DFT results

Calculations on an O atom (bonded to O and 2 Hf of the surface) of adsorbed atomic O on hydroxylated (-111) surface of monoclinic HfO2 (2.3 terminal OH/nm², 2.3 bridging OH/nm², 2.3 H2O/nm²) (surface coverage 0.76 nm⁻²) with HSE06 ΔSCF on r2SCAN+rVV10 geometries (remark: its lab check passed, but had no case like this; less sure, as electrons probably drifted into a level that the hole pulls down) yield a core-level O 1s binding energy (from the vacuum level of the adsorbate-free surface, calibrated to one measured line) of 537.18 eV and a core-level O 1s binding-energy shift (relative to the substrate's own line) of 2.46 eV.